Computed values

germanium-I, substitutional Sb dopant (Sb_Ge), in the q = +1 charge state; DFT (r2SCAN); radial distance R of the 4 nearest Ge atoms from Sb 2.64 Å; Sb–Ge bond-stretching stiffness for each of the 4 Ge atoms closest to Sb 6.2 eV/Å²